Computed values

Stillinger-Weber (force field) gives Zn4Se2STe (Pm, no. 6) (remark: doubtful: it includes the strain energy of another functional's geometry) an energy of mixing from Zn4Se3Te and Zn4S3Te in the Pmm2 structure of -3.211 meV/atom.